Calculated properties

crystal, space group, system, functional, remark, result
α-quartz SiO2, P3221, "Au on Si's site, net spin 0 μB at charge -1 and 1 μB at charge -2", HSE06, a lower electronic state was found; such values missed their lab check, "relaxation energy (charge -1, from the geometry of charge -2) 1.99 eV; relaxation energy (charge -2, from the geometry of charge -1) 2.20 eV"
amorphous Al2O3 with 7.2 OH/nm², -, "reaction O-H* + MoO2Cl2 → O-MoO2Cl* + HCl at a full inhibitor layer of methanesulfonic acid (bound by MeSO3H + OH* → CH3SO3* + H2O; 3.6 per nm²), less one molecule per cell,, 1.11 nm² supercell", r2SCAN+rVV10, one patch of a glass that a learned potential made; the slab has a lower form, Bader charge of the reacting O atom at the transition state -1.37 e; Bader charge of the reacting H atom at the transition state 0.52 e; Bader charge of the reacting Mo atom at the transition state 2.56 e; Bader charge of the reacting Cl atom at the transition state -0.61 e
"I⁻ formation from gaseous BaI2 by electron-induced ion-pair dissociation, leaving BaI⁺", -, -, r2SCAN-D4//ωB97X-D3(BJ), not checked against measurements, thermochemical threshold energy at 0 K 5.79 eV
α-Ga2O3, R-3c, "As on Ga's site, charge +2", HSE06, -, on-site force constant of As (softest direction) 33.2 eV/Å²; on-site force constant of As (intermediate direction) 36.8 eV/Å²; on-site force constant of As (stiffest direction) 36.8 eV/Å²
gaseous BiCl2, -, name: bismuth dichloride, ωB97X-D3(BJ), -, zero-point energy 0.051 eV
4H-SiC, P63mc, "B-for-Si substitution, 4H polytype, charge 0, spin 1/2, on the hexagonal site of Si, about Cs symmetry, nucleus: C with 4 Si at 1.88 to 1.89 Å, 2.96 Å from the atom with the most spin", r2SCAN on HSE06 geometries, in a test radical the isotropic part was over 25% off the all-electron value, isotropic ¹³C hyperfine coupling a 13.6 MHz; axial ¹³C hyperfine coupling b (A∥ = a + 2b) 4.70 MHz
pair of neutral O and Ge atoms in vacuum, -, for the lowest-energy unrestricted determinant found, scalar-relativistic r2SCAN, -, expectation value of S² (0.45 Å apart) 0.00; expectation value of S² (0.5 Å apart) 2.00; expectation value of S² (0.6 Å apart) 2.00; expectation value of S² (0.7 Å apart) 2.01; expectation value of S² (0.8 Å apart) 0.00; expectation value of S² (0.9 Å apart) 0.00
a-InGaZnO (In:Ga:Zn = 1:1:4), -, "In atom (neighbours O at 2.10, 2.13, 2.13, 2.17 and 2.19 Å; nearest metal Ga at 2.98 Å; 2.29 Å from the defect) at an O vacancy (charge +2; the missing O was bonded to 1 In, 1 Ga and 1 Zn; nearest metals In at 2.3 Å, Zn at 2.5 Å, Ga at 2.7 Å, In at 3.4 Å and In at 3.5 Å)", HSE06 ΔSCF on r2SCAN geometries, "not checked against measurements; a learned potential made the glass; without the cell's charged background, about 0.2 eV higher per unit of positive charge", core-level In 3d binding-energy shift (relative to its element's mean in the defect-free film) 0.36 eV